DFT results

| Compound | Space group | Theory | Calculated band gap [eV] |
|---|---|---|---|
| BSeF | Pm | HSE06 | 4.38 |